Computed values

r2SCAN+rVV10 predicts that P4/mmm FePd(100) on I-42d CuAlS2(110) has a shortest interatomic distance across the interface of 2.25 angstrom and an interface dipole potential step ΔV of -0.935 eV.
r2SCAN+rVV10 gives TbHg(110) on top of LiBr(100) a shortest interatomic distance across the interface of 3.03 angstrom and an interface dipole potential step ΔV of 0.738 eV.